First-principles data

CaCu9Cd2 (P4/mbm), r2SCAN structure / r2SCAN+SOC + Boltzmann transport with a constant relaxation time (remark: the same calculation in r2SCAN missed its lab check on Hall coefficients for a constant mean free path) / ordinary R_H (B ∥ a, B → 0, 295 K): -1.14 ×10⁻¹⁰ m³/C / ordinary Hall coefficient R_0 in the low-field limit (T = 295 K, H ∥ c, negative for electrons): -1.93 ×10⁻¹⁰ m³/C / ordinary Hall effect (OHE) coefficient averaged over orientations at 295 K (weak field, negative for electrons): -1.40 ×10⁻¹⁰ m³/C